Computed values

## Hf in place of one Si atom 3.2 Å below the Si-terminated Mo3Si(110) surface
rev-vdW-DF2 results
remark: this method missed its lab check on pure metals
substitutional formation energy E_form (Hf supplied by solid hafnium, Si removed to solid silicon): 1.76 eV

## an adlayer of atomic F on N/Ti-terminated TiN(100), 1.07 nm² cell
rev-vdW-DF2 results
remark: not checked against measurements; the surface itself rearranges; may be far too high, as forms that rebuild the surface were set aside
average formation energy per adsorbate at a coverage of 17.7 nm⁻², relative to gas-phase F2: -3.25 eV

## the aqueous reaction Si(CH3)2(OCH2CH3)(CH2OC(O)(C(CH3)(=CH2))) + H2O → Si(OH)(CH3)2(CH2OC(O)(C(CH3)(=CH2))) + CH3CH2OH, undissociated molecules at 1 mol/L in pure water, no explicit solvent
DLPNO-CCSD(T)/CBS//B3LYP-D4 plus ωB97M-V/SMD solvation results
remark: checked against only a few measurements
change in Gibbs energy on reaction at 25 °C: -9.6 kJ/mol

## zincite (zinc(II) oxide), defect pair of a sulfur atom occupying an oxygen lattice site and a zinc-site vacancy, in the q = 0 charge state
r2SCAN results
remark: such values missed their lab check
O 1s binding energy shift relative to defect-free bulk in the initial-state approximation (single atom 2.0 Å from the defect centre): 1.57 eV
mean initial-state O 1s binding energy shift of 2 atoms at 2.8 Å from the defect centre, relative to the pristine crystal: -1.21 eV
mean O 1s BE shift vs. defect-free bulk in the initial-state approximation (2 atoms 3.9 Å from the defect centre, lower-valued of 2 groups at this distance): 0.15 eV
initial-state ΔE_B(O 1s) w.r.t. perfect crystal (avg. of 2 atoms at r = 3.9 Å from defect center, higher-valued of 2 site types at this r): 0.32 eV

## 4H-SiC (P63mc), O on C's site next to interstitial H, 4H polytype, charge 0, spin 1/2, on the quasi-cubic site of C, about C1 symmetry, nucleus: Si with 1 H at 1.55 Å and 3 C at 1.86 to 1.90 Å, 3.29 Å from the atom with the most spin
r2SCAN on HSE06 geometries results
remark: this charge is never the stable one
N↑ − N↓ in the atom's Voronoi cell: 0.119 electrons

## the product complex of the gas-phase abstraction MoF6 + CH3 → MoF5 + CH3F, doublet
r2SCAN-D4//ωB97X-D3(BJ) results
remark: not checked against measurements
relative enthalpy ΔH at 298 K (isolated reactants taken as zero): -83.7 kJ/mol

## clean (110) surface of molybdenum, reaction [C6H5N]H* + MoCp2H2 → [C6H5N]MoH(C5H5)2* + H2 (MoCp2H2 = bis(cyclopentadienyl)dihydridomolybdenum) at a full inhibitor layer of aniline (bound by aniline → C6H6N* + ½ H2; 2.6 per nm²), surface cell area 1.54 nm², p = 10 Pa
transition-state theory on optB88-vdW//r2SCAN+rVV10 results
remark: not checked against measurements; from a constrained structure, not a true saddle; the final products' energy is unknown; with estimated vibrations
log10 of the net rate per site in s⁻¹ at 150 °C, for this reaction in the absence of competing ones: -28.5
log10 of the net rate per site in s⁻¹ at 250 °C, for this reaction in the absence of competing ones: -23.4
log10 of the net rate per site in s⁻¹ at 350 °C, for this reaction in the absence of competing ones: -19.8

## Ru(0001)-(2×2) with 0.25 ML of O in hcp sites, C atom (in C14H17Ru; bonded to 3 H and C) of the adsorbed product of the step Ru(EtCp)2 → C14H17Ru* + H* (Ru(EtCp)2 dissociates at a C-H bond of an ethyl's CH3), surface concentration Γ = 0.99 nm⁻²
RPBE ΔSCF on r2SCAN+rVV10 geometries results
remark: its lab check passed, but had no case like this; the product may have lower forms
carbon 1s electron binding energy below the Fermi level after calibration against a single experimental peak: 284.44 eV

## InGaZnO4 (amorphous, low density, 4.75 g/cm³), O atom (bonded to 1 Ga and 2 Zn; 3.58 Å from the defect) at an O vacancy holding one H (charge -1; as H on metal; the missing O was bonded to 2 In and 1 Ga; nearest metals Ga at 1.7 Å, In at 2.6 Å, Ga at 3.2 Å, Zn at 3.3 Å and In at 3.5 Å)
HSE06 on r2SCAN geometries results
remark: such values missed their lab check; a learned potential made the glass; it may ionize in a larger cell; metals trap two of the electrons, and in HSE06 such forms are almost never as stable as charge +1
¹⁷O NMR quadrupolar coupling parameter C_Q: 4.08 MHz

## Si_3≡Si• defect near the interface of the HfO2/SiO2/Si(001) stack, 0.4 Å into the Si from interface 1, the upper (001) face of Si against SiO2, total charge 0, reaction: Si-H → bare Si + H in a nearby bond
RPBE results
remark: one path at one site in one model; the products have a lower arrangement; the same calculation in HSE06 missed its lab check
reverse reaction barrier: 0.53 eV
energy of the final state relative to the initial state: 1.76 eV

## (10-10)-oriented β-phase Si3N4, starting from a bare surface, with 1.5 adsorbed Cl per square nanometer, A = 1.32 nm² per surface cell
HSE06//r2SCAN+rVV10 results
remark: a rebuilt layer, which a real surface needn't reach
shift of the vacuum level from the unmodified surface, relative to the potential deep in the slab: -0.25 eV

## O vacancy near the SiO2/Si3N4 interface, at a depth of 0.4 Å in amorphous SiO2 from interface 1, 2-fold coordinated by Si, E_F = E_VBM of a-Si3N4, relative to molecular O2
HISS results
remark: one site in one model; the carrier is trapped on other atoms nearby; not checked against measurements
E_f (q = -1): 9.47 eV
E_f (q = -2): 13.97 eV